When tetragonal ZnPt₂Mn (P4/mmm) is calculated with r2SCAN meta-GGA, the mean Mn Bader volume is 9.9 Å³, the mean Pt Bader volume is 18.8 Å³ and the mean Zn Bader volume is 10.5 Å³.

When monoclinic In₂CuCa₈ (C2/m) is calculated with r2SCAN meta-GGA, the mean Ca Bader volume is 19.4 Å³, the mean Cu Bader volume is 64.9 Å³ and the mean In Bader volume is 67.8 Å³.

When trigonal MoPaCeO₆ (P-31c) is calculated with r²SCAN+U, the mean Ce Bader volume is 16.4 Å³, the mean Pa Bader volume is 15.8 Å³, the mean Mo Bader volume is 12.3 Å³ and the mean O Bader volume is 14.2 Å³.

We ran r²SCAN+U on trigonal MnCaSbO₆ (P-31c) and found that its mean Ca Bader volume is 12.1 Å³, its mean Mn Bader volume is 6.5 Å³, its mean Sb Bader volume is 9.1 Å³ and its mean O Bader volume is 14.1 Å³.

We ran r²SCAN+rVV10 on Ba8AuP5 (I-4) and found that its mean Ba Bader volume is 28.3 Å³, its mean Au Bader volume is 39.7 Å³ and its mean P Bader volume is 39.5 Å³.

When CdBeSe2 (Pmn21) is calculated with r2SCAN meta-GGA, the mean Cd Bader volume is 20.9 Å³, the mean Be Bader volume is 2.5 Å³ and the mean Se Bader volume is 32.8 Å³.

We ran r²SCAN+rVV10 on H2SO5 (Pbca) and found that its mean H Bader volume is 1.4 Å³, its mean S Bader volume is 3.9 Å³ and its mean O Bader volume is 15.0 Å³.

When monoclinic ZnCs₂PH (P2₁/m) is calculated with r²SCAN+rVV10, the mean Cs Bader volume is 38.9 Å³, the mean Zn Bader volume is 18.4 Å³, the mean P Bader volume is 37.5 Å³ and the mean H Bader volume is 12.6 Å³.

When monoclinic Cr₅SrSe₈ (Cm) is calculated with r2SCAN meta-GGA, the mean Sr Bader volume is 21.3 Å³, the mean Cr Bader volume is 11.0 Å³ and the mean Se Bader volume is 28.4 Å³.

We ran r²SCAN+U on orthorhombic Pu₂RbCl₇ (Cmmm) and found that its mean Rb Bader volume is 32.2 Å³, its mean Pu Bader volume is 19.8 Å³ and its mean Cl Bader volume is 33.4 Å³.

We ran r2SCAN meta-GGA on Y4Pd2Cu (R-3m) and found that its mean Y Bader volume is 18.0 Å³, its mean Pd Bader volume is 35.8 Å³ and its mean Cu Bader volume is 23.4 Å³.

We ran r²SCAN+rVV10 on monoclinic C₉H₇Br₂NO₂ (Cc) and found that its mean C Bader volume is 9.0 Å³, its mean H Bader volume is 5.5 Å³, its mean O Bader volume is 14.8 Å³, its mean N Bader volume is 22.6 Å³ and its mean Br Bader volume is 33.0 Å³.

When orthorhombic Rh₂Ni (Immm) is calculated with r2SCAN meta-GGA, the mean Ni Bader volume is 10.5 Å³ and the mean Rh Bader volume is 14.0 Å³.

When LiAlP2S6 (C2/c) is calculated with r²SCAN+rVV10, the mean Li Bader volume is 3.6 Å³, the mean Al Bader volume is 4.8 Å³, the mean P Bader volume is 10.8 Å³ and the mean S Bader volume is 29.1 Å³.

When triclinic BiGd₃O₇ (P-1) is calculated with r2SCAN meta-GGA, the mean Gd Bader volume is 14.7 Å³, the mean Bi Bader volume is 12.9 Å³ and the mean O Bader volume is 14.4 Å³.

When monoclinic CuMg₂Si₂ (C2/m) is calculated with r2SCAN meta-GGA, the mean Mg Bader volume is 6.3 Å³, the mean Cu Bader volume is 17.6 Å³ and the mean Si Bader volume is 26.2 Å³.

When hexagonal Pd₄YCaGe₂ (P-6m2) is calculated with r2SCAN meta-GGA, the mean Ca Bader volume is 13.3 Å³, the mean Y Bader volume is 14.8 Å³, the mean Pd Bader volume is 21.0 Å³ and the mean Ge Bader volume is 19.2 Å³.

We ran r2SCAN meta-GGA on monoclinic Cr₅HfP₃ (P2₁/m) and found that its mean Hf Bader volume is 13.6 Å³, its mean Cr Bader volume is 10.7 Å³ and its mean P Bader volume is 17.6 Å³.

When monoclinic C₁₈H₁₄ClNO₂ (P2₁) is calculated with r²SCAN+rVV10, the mean C Bader volume is 10.0 Å³, the mean H Bader volume is 6.2 Å³, the mean O Bader volume is 15.7 Å³, the mean N Bader volume is 23.3 Å³ and the mean Cl Bader volume is 31.4 Å³.

When triclinic Sr₂MgZn₂Sn₂P₄O₁₆ (P1) is calculated with r2SCAN meta-GGA, the mean Sr Bader volume is 17.7 Å³, the mean Mg Bader volume is 5.2 Å³, the mean Zn Bader volume is 16.1 Å³, the mean Sn Bader volume is 22.3 Å³, the mean P Bader volume is 2.8 Å³ and the mean O Bader volume is 16.3 Å³.

When trigonal MoTa₂Sr₃O₉ (P-3m1) is calculated with r²SCAN+U, the mean Sr Bader volume is 16.6 Å³, the mean Ta Bader volume is 9.2 Å³, the mean Mo Bader volume is 11.6 Å³ and the mean O Bader volume is 13.2 Å³.

When monoclinic SnHgNa₂Te₄ (C2) is calculated with r²SCAN+rVV10, the mean Na Bader volume is 11.6 Å³, the mean Hg Bader volume is 29.8 Å³, the mean Sn Bader volume is 25.9 Å³ and the mean Te Bader volume is 54.8 Å³.

When tetragonal Cu₂SrRaO₄ (P4/mmm) is calculated with r²SCAN+U, the mean Ra Bader volume is 25.7 Å³, the mean Sr Bader volume is 15.3 Å³, the mean Cu Bader volume is 12.4 Å³ and the mean O Bader volume is 12.8 Å³.

We ran r2SCAN meta-GGA on monoclinic CuSr₂Ge (P2₁/m) and found that its mean Sr Bader volume is 23.4 Å³, its mean Cu Bader volume is 30.9 Å³ and its mean Ge Bader volume is 39.1 Å³.